Calculated properties

Within HSE06, the Si_Ga–Mg_Ga center in beta-gallia (in its lowest form at each charge) (remark: the supercell may bias an open shell's anisotropy; not checked against measurements) is found to have a lowest principal value of the elastic dipole (positive if it expands the crystal) (charge +1, Fermi level at the valence band top) of -3.2 eV, a middle principal value of the elastic dipole (positive if it expands the crystal) (charge +1, Fermi level at the valence band top) of -1.0 eV and a highest principal value of the elastic dipole (positive if it expands the crystal) (charge +1, Fermi level at the valence band top) of 1.9 eV.
Within DD-r²SCAN, the v_Zn–P_Te center in zinc-blende ZnTe (in its lowest form at each charge) (remark: the pair may not be bound; not checked against measurements) is found to have a lowest principal value of the elastic dipole (positive if it expands the crystal) (charge -3, Fermi level at the valence band top) of -9.8 eV, a middle principal value of the elastic dipole (positive if it expands the crystal) (charge -3, Fermi level at the valence band top) of -9.8 eV and a highest principal value of the elastic dipole (positive if it expands the crystal) (charge -3, Fermi level at the valence band top) of -8.6 eV.
The v_C–Mg_C center in cubic diamond (carbon) (in its lowest form at each charge) was studied in DD-r²SCAN (remark: the spin is unsure), where its lowest principal value of the elastic dipole (positive if it expands the crystal) (charge 0) equals 11.5 eV, its middle principal value of the elastic dipole (positive if it expands the crystal) (charge 0) equals 21.1 eV and its highest principal value of the elastic dipole (positive if it expands the crystal) (charge 0) equals 21.1 eV.
Be_Au in fcc gold was studied in PBEsol (remark: this method missed its lab check), where its lowest principal value of the elastic dipole (positive if it expands the crystal) equals -5.8 eV, its middle principal value of the elastic dipole (positive if it expands the crystal) equals -5.8 eV and its highest principal value of the elastic dipole (positive if it expands the crystal) equals -4.9 eV.
The F_i–Se_Si center in diamond cubic silicon (Fd-3m, #227) (in its lowest form at each charge) was studied in r2SCAN, where its lowest principal value of the elastic dipole (positive if it expands the crystal) (charge 0) equals 2.9 eV, its middle principal value of the elastic dipole (positive if it expands the crystal) (charge 0) equals 5.1 eV and its highest principal value of the elastic dipole (positive if it expands the crystal) (charge 0) equals 19.2 eV.
Within HSE06, the v_In–Te_As center in CuAu-I ordered InGaAs2 (an ordered alloy, in its lowest form at each charge) (remark: the spin is unsure; not checked against measurements) is found to have a lowest principal value of the elastic dipole (positive if it expands the crystal) (charge 0) of -7.5 eV, a middle principal value of the elastic dipole (positive if it expands the crystal) (charge 0) of -5.4 eV and a highest principal value of the elastic dipole (positive if it expands the crystal) (charge 0) of -0.4 eV.
The B_C–As_Si center in 4H-silicon carbide (P63mc, #186) (in its lowest form at each charge) was studied in r2SCAN (remark: not checked against measurements), where its lowest principal value of the elastic dipole (positive if it expands the crystal) (charge +1, Fermi level at the valence band top) equals 5.3 eV, its middle principal value of the elastic dipole (positive if it expands the crystal) (charge +1, Fermi level at the valence band top) equals 9.4 eV and its highest principal value of the elastic dipole (positive if it expands the crystal) (charge +1, Fermi level at the valence band top) equals 13.8 eV.
The Ta_Zr–Cl_O center in baddeleyite (zirconium oxide) (in its lowest form at each charge) was studied in HSE06 (remark: the supercell may bias an open shell's anisotropy; not checked against measurements), where its lowest principal value of the elastic dipole (positive if it expands the crystal) (charge 0) equals -1.4 eV, its middle principal value of the elastic dipole (positive if it expands the crystal) (charge 0) equals 3.1 eV and its highest principal value of the elastic dipole (positive if it expands the crystal) (charge 0) equals 18.1 eV.
Within r2SCAN, the S_N–Ca_Ga center in hexagonal gallium(III) nitride (in its lowest form at each charge) (remark: not checked against measurements) is found to have a lowest principal value of the elastic dipole (positive if it expands the crystal) (charge +1, Fermi level at the valence band top) of 20.2 eV, a middle principal value of the elastic dipole (positive if it expands the crystal) (charge +1, Fermi level at the valence band top) of 31.0 eV and a highest principal value of the elastic dipole (positive if it expands the crystal) (charge +1, Fermi level at the valence band top) of 31.7 eV.
Within r2SCAN, S_O in corundum (aluminium oxide) (in its lowest form at each charge) (remark: not checked against measurements) is found to have a lowest principal value of the elastic dipole (positive if it expands the crystal) (charge 0) of 15.2 eV, a middle principal value of the elastic dipole (positive if it expands the crystal) (charge 0) of 21.3 eV and a highest principal value of the elastic dipole (positive if it expands the crystal) (charge 0) of 29.9 eV.
Within DD-r²SCAN, the Ta_Hf–Sc_Hf center in polar orthorhombic hafnium dioxide (Pca21, #29) (in its lowest form at each charge) (remark: not checked against measurements) is found to have a lowest principal value of the elastic dipole (positive if it expands the crystal) (charge 0) of -5.4 eV, a middle principal value of the elastic dipole (positive if it expands the crystal) (charge 0) of -4.5 eV and a highest principal value of the elastic dipole (positive if it expands the crystal) (charge 0) of -3.1 eV.
Cd_Ge in rutile germanium oxide (P42/mnm, #136) (in its lowest form at each charge) was studied in DD-r²SCAN (remark: not checked against measurements), where its lowest principal value of the elastic dipole (positive if it expands the crystal) (charge -2, Fermi level at the valence band top) equals 18.3 eV, its middle principal value of the elastic dipole (positive if it expands the crystal) (charge -2, Fermi level at the valence band top) equals 32.7 eV and its highest principal value of the elastic dipole (positive if it expands the crystal) (charge -2, Fermi level at the valence band top) equals 32.7 eV.
Be_i in disilicon dinitride oxide (Si2N2O) (Cmc21, #36) (in the lowest form on its migration path) was studied in PBEsol (remark: a rival form or path lies close; not checked against measurements), where its lowest principal value of the elastic dipole (positive if it expands the crystal) (charge +2, Fermi level at the valence band top) equals -10.8 eV, its middle principal value of the elastic dipole (positive if it expands the crystal) (charge +2, Fermi level at the valence band top) equals -2.7 eV and its highest principal value of the elastic dipole (positive if it expands the crystal) (charge +2, Fermi level at the valence band top) equals -0.8 eV.
The W_Hf–La_Zr center in HZO (HfZrO4) (Pc, #7) (an ordered alloy, in its lowest form at each charge) was studied in DD-r²SCAN (remark: not checked against measurements), where its lowest principal value of the elastic dipole (positive if it expands the crystal) (charge +1, Fermi level at the valence band top) equals 8.5 eV, its middle principal value of the elastic dipole (positive if it expands the crystal) (charge +1, Fermi level at the valence band top) equals 12.1 eV and its highest principal value of the elastic dipole (positive if it expands the crystal) (charge +1, Fermi level at the valence band top) equals 19.6 eV.
Al on Zn's site next to a vacancy of S in zinc-blende ZnS (F-43m) (in its lowest form at each charge) was studied in r2SCAN (remark: not checked against measurements), where its lowest principal value of the elastic dipole (positive if it expands the crystal) (charge -1, Fermi level at the valence band top) equals -12.3 eV, its middle principal value of the elastic dipole (positive if it expands the crystal) (charge -1, Fermi level at the valence band top) equals -11.9 eV and its highest principal value of the elastic dipole (positive if it expands the crystal) (charge -1, Fermi level at the valence band top) equals -3.1 eV.
Zn on In's site next to Zr on In's site in bixbyite In2O3 (Ia-3) (in its lowest form at each charge) was studied in HSEsol (remark: the supercell may bias an open shell's anisotropy; not checked against measurements), where its lowest principal value of the elastic dipole (positive if it expands the crystal) (charge +1, Fermi level at the valence band top) equals -5.7 eV, its middle principal value of the elastic dipole (positive if it expands the crystal) (charge +1, Fermi level at the valence band top) equals -3.7 eV and its highest principal value of the elastic dipole (positive if it expands the crystal) (charge +1, Fermi level at the valence band top) equals -1.7 eV.